First-principles data

compound & case & functional & remark & ¹⁷O quadrupole coupling constant (C_Q) [MHz] \\
\hline
amorphous InGaZnO$_4$ with a low mass density of 4.75 g cm⁻³ & O atom (bonded to 1 In, 1 Ga and 1 Zn; 2.32 Å from the defect) at interstitial H (charge -1; as a hydroxyl; nearest metals In at 2.5 Å, Zn at 2.5 Å, In at 2.8 Å, Ga at 2.9 Å and In at 3.0 Å) & HSE06 on r²SCAN geometries & such values missed their lab check; a learned potential made the glass; metals trap two of the electrons, and in HSE06 such forms are almost never as stable as charge +1 & 5.37 \\